Simulation summary

Crystal	Space group	System	Theory	Remark	Result
trigonal La₂GeBr₂	#164	shear strain of +3.38% between the [11̄00] and [112̄0] directions	rev-vdW-DF2	doubtful: the gap is so narrow that the bands may be inverted	hole effective mass (harmonic mean over directions) 0.891 m₀
tetragonal Sb₃Cl₁₄Br	#87	lattice parameters set to P₃Cl₁₄Br values	GGA-PBEsol	doubtful	hole effective mass (harmonic mean over directions) 4.288 m₀
Sr2CuGaO3S	P4/nmm	-	r²SCAN	-	hole effective mass (harmonic mean over directions) 1.051 m₀
α-HgS	-	-	rev-vdW-DF2	-	hole effective mass (harmonic mean over directions) 1.156 m₀
Zr3S4Se2	-	sheet	GGA-PBEsol	-	hole effective mass (harmonic mean over directions) 0.185 m₀
orthorhombic In₂SiO₅	#62	-	r²SCAN	-	hole effective mass (harmonic mean over directions) 3.639 m₀
cubic Ba₃WO₆	#225	at a pressure of 10 GPa	GGA-PBEsol	-	hole effective mass (harmonic mean over directions) 0.674 m₀
monoclinic ordered Ga₀.₅Al₀.₅As	#8	-	r²SCAN	-	hole effective mass (harmonic mean over directions) 0.234 m₀
monoclinic Mg₆S₂Se₃Te	#6	-	GGA-PBEsol	doubtful	hole effective mass (harmonic mean over directions) 0.625 m₀
C3H20N4Se10	Fmm2	-	HSE06+D3(BJ)	doubtful	hole effective mass (harmonic mean over directions) 2.828 m₀
monoclinic RuAsS	#4	-	GLLB-SC	-	hole effective mass (harmonic mean over directions) 1.085 m₀
triclinic C₇H₇IN₂O	#2	-	r2SCAN+D3(BJ)	doubtful	hole effective mass (harmonic mean over directions) 3.104 m₀
rhombohedral MgHg₅Se₆	#155	-	MGGAC	-	hole effective mass (harmonic mean over directions) 0.707 m₀; 50th-percentile optical transition energy 4.222 eV
monoclinic La₂NSF	#12	-	r²SCAN	doubtful	hole effective mass (harmonic mean over directions) 1.778 m₀
monoclinic ordered MgPbSTe₀.₅Se₀.₅	#6	-	r²SCAN	doubtful	hole effective mass (harmonic mean over directions) 0.347 m₀
tetragonal ordered Cd₀.₈Hg₀.₂Se	#82	-	SCAN+rVV10	-	hole effective mass (harmonic mean over directions) 0.135 m₀